At the PET-MAD-S 1.6 (machine-learned potential) level, tetragonal BaSrRuO₄ (I4mm) (+2% biaxial strain in the (001) plane, other dimensions held) shows a ΔE vs. the undeformed cell of 11.31 meV per atom and a mean biaxial stress (tension positive) of 5.982 GPa.
At the PET-MAD-S 1.6 (machine-learned potential) level, monoclinic KSbSe₂ (P2/c) (-4.5% biaxial strain in the (100) plane, other dimensions held) shows a ΔE vs. the undeformed cell of 17.99 meV per atom and a mean biaxial stress (tension positive) of -2.135 GPa.
According to EAM (force field), orthorhombic MoFe (Cmme) (+2% uniaxial strain along [100], other dimensions held) has a ΔE vs. the undeformed cell of 5.451 meV per atom and a σ (uniaxial, tension positive) of 6.188 GPa.
According to MACE-MPA-0+D3(BJ) (machine-learned potential), monoclinic LaP₅ (lanthanum pentaphosphide) (P2₁/m) (+0.75% biaxial strain in the (001) plane) (remark: doubtful: it relaxed to a cell whose proportions differ from the given one's by over 8%) has a ΔE vs. the undeformed cell of 0.879 meV per atom and a mean biaxial stress (tension positive) of 0.977 GPa.
At the PBE level, monoclinic ordered GeS₀.₅Te₀.₅ (Pm) (-0.8% biaxial strain in the (100) plane) (remark: doubtful) shows a ΔE vs. the undeformed cell of 0.775 meV per atom.
According to MACE-MPA-0 (machine-learned potential), AlAs (aluminum arsenide) (-0.75% uniaxial strain along [111]) has a ΔE vs. the undeformed cell of 0.505 meV per atom and a σ (uniaxial, tension positive) of -0.921 GPa.
According to PBEsol, a freestanding sheet of ordered In₀.₅Ga₀.₅Se (-1% uniaxial strain along a shortest lattice vector) has a ΔE vs. the undeformed cell of 0.717 meV per atom and a uniaxial stress (tension positive) of -0.630 N/m.
At the LDA level, RhSn (P213) (-1% uniaxial strain along [110]) shows a ΔE vs. the undeformed cell of 0.957 meV per atom and a σ (uniaxial, tension positive) of -1.806 GPa.